DFT results

Formula & Case & Method & Remark & Result \\
\hline
Ge(100)-(2×1), with one Cl on each dimer atom & surface Ge atom (bonded to 4 Ge; 3.3 Å below the surface's top heavy atom; one of 8 alike) & HSE06 ΔSCF on r2SCAN+rVV10 geometries & a 3p hole stands in for the 3d one & Ge 3d5/2 binding energy (referenced to the vacuum level, calibrated to one measured line) 35.30 eV; germanium 3d5/2 core-electron binding energy shift (ΔCEBE) from the same level in the substrate -0.07 eV \\
(100)-oriented Si$_{0.5}$Ge$_{0.5}$ with a bare surface (tilted dimers, p(2×2) superstructure) & - & HSE06 ΔSCF on r2SCAN+rVV10 geometries & one random arrangement of the alloy; a 3p hole stands in for the 3d one & Ge 3d5/2 core-electron binding energy (CEBE) in the slab interior at ~4 Å depth, referred to vacuum and anchored to one measured line 33.94 eV \\
clean Cu(111) surface & Ge atom (in C3H9GeO3; bonded to 3 O, and to Cu of the surface) of reacted Ge(OMe)4 (split into C3H9GeO3 (on Cu) and CH3O (on Cu)), at a coverage of 1.14/nm² & RPBE ΔSCF on r2SCAN+rVV10 geometries & its lab check passed, but had no case like this; a 3p hole stands in for the 3d one; other products may be lower & germanium 3d5/2 electron binding energy below the Fermi level after calibration against a single experimental peak 30.26 eV \\